DFT results

monoclinic Be3ZnSTeSe2 (Cm) was studied in PW91 (remark: doubtful: it includes the strain energy of another functional's geometry), where its energy of mixing ΔE_mix (reference states: Be3ZnSSe3 and Be3ZnSTe3, both in space group R3m) equals 20.91 meV atom⁻¹.